Simulation summary

compound  space group  case  method  result
(001) TaTiSe surface  No. 129  -  r2SCAN+rVV10  workfunction 4.33 eV
Ni13Ti3  No. 187  -  r2SCAN, with independent particles  optical constant k of the film at 193 nm 1.97; film refractive index at 193 nm 0.97
Ag2ReCl6  R-3  -  r2SCAN+rVV10  highest magnetic moment on any atom 1.78 Bohr magnetons; saturation magnetisation μ_0M_s 0.00 T; energy advantage of parallel spin alignment over the best alternative arrangement -20 meV per magnetic atom
(211) inverse trirutile WV2O6 surface  -  -  DFT (r2SCAN)  surface energy γ 1.16 J m-2
RuMo2Nb3  No. 65  -  DFT (r2SCAN)  cell volume per atom 16.4 Å^3/atom
Cs2RuO4 (cesium ruthenate)  No. 62  -  hybrid DFT (HSE06)  calculated energy band gap 2.70 eV
Y2Se  R-3m  (10-14) surface  DFT (r2SCAN)  workfunction 2.85 eV
WMo2NiB3  Cmcm  (130) surface  RPBE  DFT-RPBE adsorption energy Ead of molecularly adsorbed H2O -0.46 eV
Ni3Zn3Bi4O16  No. 14  -  r2SCAN+U  bulk modulus B0 102 GPa
Cu4Tm3Ge4  No. 71  -  DFT (r2SCAN)  G-modulus 77 GPa; elastic modulus 188 GPa
SnFeNaO4  No. 14  -  r2SCAN+U  G-modulus 76 GPa; elastic modulus 193 GPa
La2O4  No. 12  -  r2SCANh  calculated Eg (direct) 5.11 eV; calculated band-gap energy (incl. SOC) 4.90 eV; density ρ 6.13 g cm⁻³; signed distance to the hull of all other phases (positive above) -64 meV atom⁻¹